Computed values

Q: What does rev-vdW-DF2 give for TiSnS2Se2 in P-3m1?
A: The bulk elastic modulus is 35 GPa.